Calculated properties

| formula | symmetry | case | theory | remark | result | observed |
|---|---|---|---|---|---|---|
| Pr2CuFeO6 | #14 | - | r2SCAN+U | without scattering by spins | lattice thermal conductivity along a at 300 K by the Boltzmann equation in r2SCAN+U 5.80 W/(m K); lattice thermal conductivity along b at 300 K by the Boltzmann equation in r2SCAN+U 4.41 W/(m K); lattice thermal conductivity along c at 300 K by the Boltzmann equation in r2SCAN+U 5.52 W/(m K); lattice thermal conductivity in its best direction at 300 K by the Boltzmann equation in r2SCAN+U 5.80 W/(m K); mean lattice thermal conductivity with one isotope of each element at 300 K by the Boltzmann equation in r2SCAN+U 5.18 W/(m K) | - |
| Hg2ZnTe3 | Imm2 | - | HSE06 | - | calculated band gap 0.61 eV | - |
| Na2Se2O7 | #2 | - | r2SCAN | - | net magnetic moment 0.00 μB/atom | - |
| InSn2Br5 | I4/mcm | (211) surface | r2SCAN+rVV10 | - | surface energy 0.25 J/m2 | - |
| AlSe (aluminum monoselenide) | #160 | - | r2SCAN+D4 | - | lattice thermal conductivity along a at 300 K by the Boltzmann equation in r2SCAN 36.76 W/(m K); lattice thermal conductivity along b at 300 K by the Boltzmann equation in r2SCAN 36.76 W/(m K); lattice thermal conductivity along c at 300 K by the Boltzmann equation in r2SCAN 1.73 W/(m K); share of the heat-carrying phonons' scattering that is by four-phonon collisions at 300 K by the Boltzmann equation in r2SCAN 10.2 %; free path beyond which half of the heat is carried at 300 K by the Boltzmann equation in r2SCAN 102.5 nm; mean lattice thermal conductivity with one isotope of each element at 300 K by the Boltzmann equation in r2SCAN 28.45 W/(m K) | - |
| PbMg2O4 | #55 | - | r2SCAN with the gap of HSE06, with independent particles | - | film's extinction coefficient k at 193 nm 0.55; film's refractive index n at 193 nm 1.98 | - |
| MgCd2Te3 | Cc | temperature: 300, grain: 20, mass of: Mg, mass: 112.4 | Boltzmann equation in the hybrid HSE06, with Mg's mass set to 112.4 | - | mean lattice thermal conductivity at 300 K by the Boltzmann equation in HSE06, with one element's mass changed 5.79 W/(m K); lattice thermal conductivity in its best direction at 300 K by the Boltzmann equation in HSE06, with one element's mass changed 6.15 W/(m K); lattice thermal conductivity in its worst direction at 300 K by the Boltzmann equation in HSE06, with one element's mass changed 5.58 W/(m K); ratio of the best direction's lattice thermal conductivity to the worst's at 300 K by the Boltzmann equation in HSE06, with one element's mass changed 1.10; mean lattice thermal conductivity with one isotope of each element at 300 K by the Boltzmann equation in HSE06, with one element's mass changed 5.88 W/(m K); mean width of the phonons, as a share of their frequency, at 300 K by the Boltzmann equation in HSE06, with one element's mass changed 1.83 % | - |
| MnFe4Si3 | #229 | (321) slab | r2SCAN | - | surface energy 2.33 J/m2 | - |
| Mg2CdS3 | Cmc21 | - | G0W0 with spin-orbit coupling | - | calculated band gap 4.43 eV | - |
| Ca3Zn3Ga2 | Cmcm | - | r2SCAN, from the optical spectrum | - | plasma energy of the free electrons 3.55 eV | - |
| PtSn4 | Ccce | - | r2SCAN | - | shear modulus 37 GPa; Young's modulus 94 GPa | - |
| TiO2-II | Pbcn | (120) surface | r2SCAN | - | surface energy 1.17 J/m2 | TiO2 (rutile, P42/mnm): mean surface energy 2.2 J/m² (anhydrous surface) |
| LaLu3S6 | #11 | (30-1) slab | r2SCAN | - | ionization energy 6.24 eV | - |
| ZnInAsTe | I212121 | - | DD-RSH-CAM with spin-orbit coupling | - | calculated excess of the least direct gap over the band gap by DD-RSH-CAM 0.00 eV | - |
| CoPdSb2 | #164 | (10-10) slab | r2SCAN+rVV10 | - | surface energy 1.17 J/m2 | - |
| Hf2N2S | Immm | - | HSE06 | - | lattice thermal conductivity in its best direction at 300 K by the Boltzmann equation in HSE06 20.23 W/(m K) | - |